First-principles data

With r2SCAN meta-GGA, we obtain for 12.3 B atoms per nm² between two hcp Ru(0001) crystals (bottom-up layer sequence, 0° between close-packed rows) (remark: an idealized interface) a mean Bader net charge q of the B atoms in the interfacial layer of -0.01 e and a min. B-Ru interatomic distance, d_min of 2.12 Å.